- monoclinic hafnia [P21/c, no. 14], W atom occupying a Hf lattice site, net spin moment: 1 μB for charge +1, 2 μB for charge 0: HISS (remark: the host also self-traps holes; such values missed their lab check) vertical PL energy, valence band hole captured by the defect at q = 0 2.85 eV, vertical excitation energy from the VBM to the defect level, initial charge state +1 4.97 eV